Computed values

* 1T-HfS2, nanosheet, 3-layer stack: LDA hole effective mass mh* harmonically averaged over directions 0.244 m₀